DFT results

HSE06 on r2SCAN geometries run on a-InGaZnO4, O atom (neighbours Zn at 1.93 Å (which has 4 O), Zn at 1.93 Å (4 O), Ga at 1.97 Å (5 O), In at 2.34 Å (6 O); 2.74 Å from the defect) at interstitial H (charge 0; as H on metal; nearest metals Zn at 1.8 Å, Zn at 2.3 Å, In at 3.2 Å, Ga at 3.2 Å and In at 3.3 Å) (remark: a learned potential made the glass; the structure isn't a minimum in HSE06; this form is never the stable one in HSE06) finished: s-projected atomic spin population (PAW sphere) = 0.002 electrons, p spin population ρ_p inside the atom's PAW sphere = 0.039 electrons